HSE06 run on ScZn2NaS4 [P-3m1, #164] finished: calculated band gap = 2.71 eV
r2SCAN run on BaO (barium monoxide) [R3m, #160] finished: calculated band gap = 2.54 eV; vs measured: BaO (rocksalt, Fm-3m): band gap 4.0 eV
r2SCAN run on CaAl2P2 [R-3m] finished: volume = 21.4 Å³/atom
r2SCAN run on HgSr2Na2 [P4/nmm, #129] finished: energy of formation = -0.25 eV/atom
HSE06 run on KAg [Fm-3m] finished: energy of formation = 0.18 eV/atom
r2SCAN+rVV10 run on half-Heusler MgLiP [F-43m, #216] finished: net moment = 0.00 μB/atom
r2SCAN run on PtK2H2 [Fddd, #70] finished: energy of formation = -0.34 eV/atom
r2SCAN+rVV10 run on CdHg2SbF6 [P-31m, #162] finished: density = 7.62 g/cm³, energy above competing phases = 165 meV/atom, cohesive energy = 2.97 eV/atom, states at Fermi level = 0.09 per eV per atom
r2SCAN run on Sn2SCl2 [Fdd2, #43] finished: volume = 29.0 Å³/atom
r2SCAN run on CsYS2 [P63/mmc], temperature: 300 finished: free path beyond which half of the heat is carried at 300 K by the Boltzmann equation in r2SCAN = 19.8 nm
r2SCAN+rVV10 run on stannite-type copper magnesium tin selenide finished: density = 5.13 g/cm³, energy above competing phases = 29 meV/atom, cohesive energy = 3.65 eV/atom; vs measured: density 5.188 g/cm³ (tetragonal, directly measured density)
r2SCAN+rVV10 run on SnInNa2 [P4/mmm, #123] finished: share of sunlight that a flat surface absorbs = 24 %, plasmonic quality −ε1/ε2 at 633 nm = 3.37, reflectance at 633 nm = 66 %, transmittance of daylight through a film 10 nm thick = 56 %, contrast of the reflectance between polarisations at 633 nm = 77 points
the Wannier-Mott model (on r2SCAN's masses and permittivity) run on Bi3SrO4Br3 [I4mm, #107] finished: radius of the exciton by the Wannier-Mott model = 9.0 Å, binding energy of the exciton by the Wannier-Mott model = 0.141 eV
r2SCAN+rVV10 run on SrCsAsS4 [Pnma, #62] finished: energy of formation = -1.24 eV/atom
r2SCAN+D4 run on YLiCl4 [P4/nbm, #125] finished: net moment = 0.00 μB/atom
linear response in PBEsol run on InY3O [Pm-3m, #221] finished: electron-phonon coupling λ = 0.33